Simulation summary

Calculations on InGa₂AlO₆ [R3, rhombohedral] (+1.5% uniaxial strain along [0001], other dimensions held) with GGA-PBEsol yield a strain energy of 1.892 meV/atom and an applied uniaxial stress (σ > 0 for tension) of 4.471 GPa. Calculations on Ni₂Al₅ [R3̄m, rhombohedral] (-0.8% biaxial strain in the (0001) plane) with EAM (force field) yield a strain energy of 1.223 meV/atom and an average in-plane stress (σ_xx + σ_yy)/2 (tensile > 0) of -1.826 GPa.